crystal, space group, system, theory, result
BaRh2Sn, #59, -, HSE06, mean density of states in a window of roughly ±0.2 eV centred on E_F 0.391 states/eV per atom; E − E(R-3m) 18.92 meV atom⁻¹
Cr2InTaO6, R3, -, LDA, mean density of states in a window of roughly ±0.2 eV centred on E_F 0.386 states/eV per atom; degree of spin polarisation around E_F 70.12 %; maximum local spin moment 3.647 μB
Ti2W5, #69, -1.5% equibiaxial strain in (001), PBEsol, mean density of states in a window of roughly ±0.2 eV centred on E_F 0.888 states/eV per atom; ΔE vs. the undeformed cell 10.28 meV atom⁻¹; mean biaxial stress (tension positive) -7.023 GPa
Cu2AuAl, #123, -, SOGGA, mean density of states in a window of roughly ±0.2 eV centred on E_F 0.317 states/eV per atom; average Fermi velocity 9.290 10⁵ m/s; stiffness matrix element C11 150.3 GPa; stiffness matrix element C12 158.1 GPa; stiffness matrix element C13 152.8 GPa; stiffness matrix element C33 207.1 GPa
BaPtSi3, #107, -4.5% equibiaxial strain in (001), rMS-RPBEl, mean density of states in a window of roughly ±0.2 eV centred on E_F 0.270 states/eV per atom; ΔE vs. the undeformed cell 51.61 meV atom⁻¹; mean biaxial stress (tension positive) -9.734 GPa
BaCu4As2, #166, +0.8% equibiaxial strain in (0001), LDA, mean density of states in a window of roughly ±0.2 eV centred on E_F 0.230 states/eV per atom
YCoGa5, #123, +1.5% equibiaxial strain in (001), PBEsol, mean density of states in a window of roughly ±0.2 eV centred on E_F 0.282 states/eV per atom; ΔE vs. the undeformed cell 4.134 meV atom⁻¹; mean biaxial stress (tension positive) 2.815 GPa
Pt2CuAl, #10, "+2% strain along [001], no Poisson relaxation", r2SCAN, mean density of states in a window of roughly ±0.2 eV centred on E_F 0.456 states/eV per atom; average Fermi velocity 5.421 10⁵ m/s; stress along the uniaxial loading direction (positive for tension) 4.987 GPa